{"compound": "amorphous InGaZnO4", "system": "H atom (neighbours Zn at 1.59 Å (which has 3 O), Zn at 1.74 Å (4 O); nearest O at 2.42 and 2.57 Å) at interstitial H (charge -1; as H on metal; nearest metals Zn at 1.6 Å, Zn at 1.7 Å, Ga at 2.5 Å, Ga at 2.8 Å and In at 3.5 Å)", "method": "r2SCAN", "remark": "such values missed their lab check, which had only other elements; a learned potential made the glass; usually not the lowest form at this charge; includes a lasting rearrangement of the glass", "²H quadrupole coupling constant C_Q [MHz]": 0.071, "quadrupolar asymmetry": 0.33}